Hf2InSi2 in Immm, No. 71
functional: DFT-r2SCAN
ρ_calc: 9.737 g/cm^3
mean nearest-neighbour distance: 2.598 Å
lattice parameter a: 3.993 Å
b lattice parameter: 5.871 Å
unit cell dimension c: 7.682 Å
average nearest-neighbor distance at the 4-coordinate In site: 2.662 Å

Ge3S4Te2 in P-3m1, No. 164
functional: DFT-HSE06
density of states N(E) averaged over approximately E_F ± 0.2 eV: 0.414 states/eV per atom

GaSc3N4 in C2/m, No. 12
functional: DFT-r2SCAN
ρ_calc: 4.914 g/cm^3
mean nearest-neighbour distance: 2.198 Å
lattice parameter a: 10.38 Å
b lattice parameter: 3.143 Å
unit cell dimension c: 5.470 Å
lattice parameter β (conventional cell): 99.11 degrees

HfSn2TiS8 in C2/m, +2.4% biaxial strain in the (001) plane
functional: DFT-PBEsol
E_strained − E_unstrained: 6.570 meV per atom
average in-plane stress (tensile positive): 1.998 GPa